{"compound": "Ag4Al", "space_group": "Immm", "system": "on the lattice of Mg4Al", "method": "DFT-r2SCAN", "density of states within about 0.2 eV of the Fermi level [states/eV per atom]": 0.308}
{"compound": "BiTe2", "space_group": "P-1", "method": "rVV10", "remark": "without LO-TO splitting", "top optical phonon [cm⁻¹]": 111}
{"compound": "Ta2Nb", "space_group": "I4/mmm", "method": "BEEF-vdW", "computed band gap [eV]": 0.00}
{"compound": "Hf2N3Na", "space_group": "P-3m1", "system": "+1% biaxial strain in the (0001) plane, other dimensions held", "method": "DFT-PBEsol", "energy relative to the unstrained cell [meV/atom]": 3.485, "mean in-plane stress, positive in tension [GPa]": 4.767}
{"compound": "Au2BaIn2Mg", "space_group": "P-3m1", "method": "DFT-HSE06", "bulk modulus [GPa]": 53}
{"compound": "Ca2LaN2", "space_group": "R-3m", "method": "HSE06+D3(BJ)", "density of states within about 0.2 eV of the Fermi level [states/eV per atom]": 0.135}
{"compound": "Al3Pt4Ti", "space_group": "P4/mmm", "method": "PET-OMat-S (machine-learned potential)", "remark": "without LO-TO splitting", "top optical phonon [cm⁻¹]": 365}
{"compound": "Ge2P3SbZn2", "space_group": "C2", "method": "PET-MAD-S 1.6 (machine-learned potential)", "volume [Å³ per atom]": 21.8}